Simulation summary

HISS run on interstitial H in non-crystalline InGaZnO4 (remark: a learned potential made the glass; not checked against measurements; some of its traps are shallow in r2SCAN, and may ionise in a larger cell) finished: std. dev. of the charge-state transition level ε(+1/-1) over sites = 0.24 eV, standard deviation among sites of the charge-state transition level (+1/-1), after any energetically downhill hop in either charge state = 0.23 eV
HSE06 run on O interstitial in amorphous In-Ga-Zn-O (In:Ga:Zn = 2:3:1) (remark: a learned potential made the glass; not checked against measurements, and a related check on crystals missed) finished: std. dev. of the charge-state transition level ε(0/-2) over sites = 0.24 eV, std. dev. among sites of the 0/-2 transition energy level w.r.t. the VBM = 0.25 eV
HSE06 run on interstitial H in amorphous In-Zn oxide (In:Zn = 2:1) (remark: a learned potential made the glass; not checked against measurements; the RPA puts such levels lower in energy; some of its traps are shallow in r2SCAN, and may ionise in a larger cell) finished: std. dev. of the charge-state transition level ε(+1/-1) over sites = 0.25 eV, standard deviation among sites of the charge-state transition level (+1/-1), after any energetically downhill hop in either charge state = 0.25 eV, SD over sites of the (+1/-1) CTL (hydridic H only at q = -1) = 0.23 eV
r²SCAN run on substitutional N on the O site in amorphous In-Zn-O (In:Zn = 1:1) (remark: a learned potential made the glass; not checked against measurements, and a related check on crystals missed) finished: std. dev. of the charge-state transition level ε(+1/-1) over sites = 0.20 eV, std. dev. among sites of the +1/-1 transition energy level w.r.t. the VBM = 0.25 eV
HISS run on O at an interstitial site in amorphous In-Ga oxide (In:Ga = 3:1 at. ratio) (remark: a learned potential made the glass; not checked against measurements, and a related check on crystals missed) finished: std. dev. of the charge-state transition level ε(0/-2) over sites = 0.18 eV, std. dev. among sites of the 0/-2 transition energy level w.r.t. the VBM = 0.15 eV
DD-PBE0 run on H interstitial in amorphous In-Ga-Zn-O (In:Ga:Zn = 2:1:1) (remark: a learned potential made the glass; not checked against measurements; some of its traps are shallow in r2SCAN, and may ionise in a larger cell) finished: std. dev. of the charge-state transition level ε(+1/-1) over sites = 0.29 eV, standard deviation among sites of the charge-state transition level (+1/-1), after any energetically downhill hop in either charge state = 0.29 eV
r²SCAN run on H interstitial in amorphous In-Ga-Zn-O (In:Ga:Zn = 3:2:1) (remark: a learned potential made the glass; not checked against measurements; the RPA puts such levels lower in energy) finished: SD over sites of the (+1/-1) CTL (hydridic H only at q = -1) = 0.16 eV
HSE06 run on substitutional Cl on the O site in amorphous In-Zn-O (In:Zn = 1:2) (remark: a learned potential made the glass; not checked against measurements; some of its traps are shallow in r2SCAN, and may ionise in a larger cell) finished: std. dev. of the charge-state transition level ε(+1/-1) over sites = 0.48 eV